{"compound": "TiSiC2", "space_group": "P3m1", "method": "PET-MAD-S 1.6 (machine-learned potential)", "formation energy [eV atom⁻¹]": -0.28}